Calculated properties

With PBEsol+D3(BJ), we obtain for hexagonal ordered CdS₀.₅Se₀.₅ (P6̄m2, no. 187) (biaxially strained by +2.4% in the (0001) plane, cell otherwise fixed) a lowest zone-center optical phonon frequency (negative if imaginary) of 63.70 cm⁻¹.
Calculations on cubic Sn₃C₅ (P4̄3m, no. 215) with PET-OMAD-S (machine-learned potential) yield a lowest zone-center optical phonon frequency (negative if imaginary) of 157.6 cm⁻¹.
Calculations on wurtzite InSb (P63mc) (+2.25% shear strain between [0001] and [11-20]) with PET-OMat-S (machine-learned potential) yield a lowest zone-center optical phonon frequency (negative if imaginary) of 30.33 cm⁻¹.
With PET-OMat-S (machine-learned potential), we obtain for rhombohedral TaSi₇C₈ (R3m, no. 160) a lowest zone-center optical phonon frequency (negative if imaginary) of 59.85 cm⁻¹.